First-principles data

LDA+U run on orthorhombic LuMnO3 finished: GBT spin-spiral twist rate = 0 ° per nm
LDA+U run on crednerite (CuMnO2) finished: GBT spin-spiral twist rate = 0 ° per nm